Calculated properties

| crystal | case | functional | remark | result |
|---|---|---|---|---|
| near-interface Ge DB (three O back bonds) in nitrided GeO₂ on Ge(001) | 5.1 Å into the amorphous GeO2 from interface 1, total charge +1, reaction: Ge-H + H on an anion → bare Ge + H2 | r2SCAN | one path at one site in one model; not checked against measurements | energy of the initial state relative to the neutral dangling bond alone, H2 in the gas and a hole at the valence edge of Ge -0.77 eV |
| Ge dangling-bond defect of the Ge_2O≡Ge type near the interface of Al₂O₃ on Ge(001) | 0.3 Å into the Ge from interface 2, the lower (001) face of Ge against Al2O3, total charge +1, reaction: Ge-H + H on an anion → bare Ge + H2 | HSE06 | one path at one site in one model; not checked against measurements | energy of the initial state relative to the neutral dangling bond alone, H2 in the gas and a hole at the valence edge of Ge -1.06 eV; energy of the transition state relative to the neutral dangling bond alone, H2 in the gas and a hole at the valence edge of Ge 0.35 eV |